Computed values

| Compound | Space group | Case | Functional | Remark | Result |
|---|---|---|---|---|---|
| Pd2In3 | P-3m1 | +2.4% biaxial strain in the (0001) plane | r²SCAN | doubtful | total energy per atom referenced to zero strain 12.56 meV atom⁻¹ |
| Ca2IrGaO6 | C2/m | (010)-plane biaxial strain: -0.75% | MACE-MPA-0 (machine-learned potential) | - | volume per atom 11.6 Å³ per atom |
| HfWO5 | C2/m | uniaxial [001] strain of +1%, laterally clamped | r²SCAN | - | average distance from each atom to its closest neighbor 1.890 angstrom; minimum first-shell coordination distance d_min of O 1.846 angstrom; longest O bond length in the first coordination shell 2.273 angstrom |
| PtFe15 | Pm-3m | -1% [001] uniaxial strain | PBEsol+DMFT | - | largest screened d-shell local moment in the paramagnetic phase 1.852 μB; max. d-shell μ_inst 2.389 μB |
| WGeO4 | P-42_1m | - | HSE06 | - | calculated band gap 1.03 eV |
| BaZnCd6 | P4/mmm | - | GGA-PBEsol | - | volume per atom 24.7 Å³ per atom |
| Ni2AuCuIn8 | P422 | - | PET-OMat-S (machine-learned potential) | without LO-TO splitting | highest optical phonon frequency at Γ 186 1/cm |
| Pb2ZrSnO6 | P4/mmm | - | HSE06 | doubtful: it includes the strain energy of another functional's geometry | E_form -1.97 eV/atom |
| Ca4H6BrCl | C2/m | +3% uniaxial strain along [010], other dimensions held | r²SCAN | - | hole effective mass (harmonic mean over directions) 0.279 m_e; total energy per atom referenced to zero strain 3.114 meV atom⁻¹; uniaxial stress σ (positive in tension) 2.443 GPa |
| Au5NiP | P4/mmm | - | LDA (VWN) | - | mean density of states in a window of roughly ±0.2 eV centred on EF 0.598 states/eV per atom |
| Hg6S2SeTe3 | Pmmm | - | GGA-PBEsol | - | volume per atom 24.3 Å³ per atom |
| SnPbGe2 | Pmn2_1 | - | GGA-PBEsol | - | mean density of states in a window of roughly ±0.4 eV centred on EF 0.152 states/eV per atom; energy relative to the ordered Pmc21 structure 0.779 meV atom⁻¹ |
| ordered AuAlTe0.25Se1.75 | Pm | - | HSE06 | - | calculated band gap 2.47 eV |
| KCrF2Cl2 | P4/mmm | - | r²SCAN | not the ground state | E_form -2.43 eV/atom |
| InPbSb | R3m | - | HSE06 | doubtful: it includes the strain energy of another functional's geometry | E_form 0.00 eV/atom |
| YS2 | P2_1/c | - | GGA-PBEsol | - | E_form -1.86 eV/atom |